Compound & Symmetry & System & Theory & Remark & Result \\
\hline
cubic TiMnIrGe & F-43m & - & r2SCAN & - & max. polar LO freq. 346 1/cm \\
monoclinic Ba$_2$Gd(BO$_3$)$_2$Cl & P2$_1$/m & - & r2SCAN & - & per-axis rms displacement of Ba atoms from equilibrium at 298 K 0.102 Å; per-axis rms displacement of Gd atoms from equilibrium at 298 K 0.074 Å; per-axis rms displacement of B atoms from equilibrium at 298 K 0.086 Å; per-axis rms displacement of O atoms from equilibrium at 298 K 0.109 Å; per-axis rms displacement of Cl atoms from equilibrium at 298 K 0.146 Å \\
monoclinic zirconium(IV) fluoride (ZrF$_4$) & P2$_1$/c & - & r2SCAN & - & static relative permittivity 10.3 \\
orthorhombic ZnInON & Pmc2$_1$ & absolute temperature 300 K & r2SCAN & - & third-order anharmonic force in classically sampled thermal configurations as a percent of the harmonic force 19; percentage contribution of four-phonon processes to the scattering of heat-carrying phonons 9; percentage contribution of tunneling to thermal conductivity 1 \\
cubic La$_5$Ru$_3$Al$_2$ & I2$_1$3 & - & r2SCAN & - & phonon energy ħω below which 50% of the resistivity ρ(77 K) arises 8.3 meV \\
Ag2GaBO4 & I-4 & - & r2SCAN & - & wavenumber of the most intense Raman band 882 1/cm; percent of the area under the Raman spectrum due to the strongest band 28; scattering efficiency of the strongest Raman-active phonon 120 ×10⁻⁹ per cm per sr; Raman efficiency (total) 440 ×10⁻⁹ per cm per sr; average electronic dielectric constant 4.51 \\
tetragonal AgScCr$_2$O$_8$ & I-4m2 & - & r2SCAN & - & Froehlich coupling parameter of the electron polaron 2.44; binding energy of the electron polaron 122 meV; electron polaron effective mass 2.3 mₑ; valence-band Fröhlich constant 3.20; polaron binding energy for holes 162 meV; polaronic hole mass 4.8 mₑ \\
trigonal BaAlRuO$_6$ & P312 & - & r2SCAN & without LO-TO splitting & maximum zone-center phonon frequency (no LO-TO splitting) 747 1/cm \\
rhombohedral Sr$_3$InRhO$_6$ & R-3c & - & r2SCAN & without LO-TO splitting & maximum zone-center phonon frequency (no LO-TO splitting) 578 1/cm \\
alpha-bismuth orthoniobate & - & holes & r2SCAN + spin-orbit coupling & - & Seebeck coefficient at room temperature and a carrier concentration of 1e+18 cm⁻³ 702 μV/K; Seebeck coefficient at room temperature and a carrier concentration of 1e+19 cm⁻³ 504 μV/K; Seebeck coefficient at room temperature and a carrier concentration of 1e+20 cm⁻³ 308 μV/K; Seebeck coefficient at room temperature and a carrier concentration of 1e+21 cm⁻³ 124 μV/K \\
β-Ca$_3$Al$_2$N$_4$ & - & absolute temperature 600 K & r2SCAN & - & lattice component of thermal conductivity (κ$_l$) 3.1 W/m-K; κ$_L$ (isotopically pure) 3.1 W/m-K; κ$_L$ at 100 nm grain size 2.7 W/m-K; lattice thermal diffusivity 1.1 mm²/s; isochoric heat capacity per unit volume 2.88 MJ/(m³ K); heat-capacity-weighted relative anharmonic linewidth (% of phonon frequency) 3.8 \\
BaLu2S4 & Pnma & - & r2SCAN & without LO-TO splitting & maximum zone-center phonon frequency (no LO-TO splitting) 329 1/cm \\
rhombohedral Sr$_2$CuO$_2$Br & R-3m & - & r2SCAN & - & per-axis rms displacement of Sr atoms from equilibrium at 0 K 0.044 Å; per-axis rms displacement of Cu atoms from equilibrium at 0 K 0.049 Å; per-axis rms displacement of O atoms from equilibrium at 0 K 0.061 Å; per-axis rms displacement of Br atoms from equilibrium at 0 K 0.049 Å \\
orthorhombic Ti$_3$B$_4$ & Immm & absolute temperature 300 K & r2SCAN & metallic, and in good metals electrons carry most of the heat; the lattice part leaves out scattering by electrons, so may be too high & electron thermal conductivity k$_e$ at room temperature (WF law) 56 W/m-K; lattice component of thermal conductivity (κ$_l$) 93 W/m-K; κ$_L$ (isotopically pure) 100 W/m-K; κ$_L$ at 100 nm grain size 27 W/m-K; lattice thermal diffusivity 33 mm²/s; isochoric heat capacity per unit volume 2.80 MJ/(m³ K); heat-capacity-weighted relative anharmonic linewidth (% of phonon frequency) 0.34 \\
orthorhombic Ho$_2$SiO$_4$S & Pbcm & - & r2SCAN & - & frequency of the strongest IR mode 962 1/cm; band strength A of the most intense IR absorption 924 km/mol; total infrared intensity 5909 km/mol; max. polar LO freq. 1022 1/cm \\
orthorhombic Sr$_2$InGaO$_5$ & Cmc2$_1$ & absolute temperature 600 K & r2SCAN & - & phonon frequency below which 50% of the heat is carried for a grain size of 100 nm 83 1/cm; phonon frequency below which 90% of the heat is carried for a grain size of 100 nm 213 1/cm \\